DFT results

Crystal, Space group, System, Functional, Remark, "Direct multiphonon hole capture cross-section at 300 K, charge state -1 [cm²]"
monoclinic HfO2, P21/c, "Au on Hf's site, net spin 1 μB at charge 0 and 0 μB at charge -1", r2SCAN + one-dimensional multiphonon theory with HSE06 coupling, "one charge is never the lowest (negative U); the host also self-traps holes; from an extrapolated curve; such values missed their lab check badly, and real capture can be far faster", 8.7e-16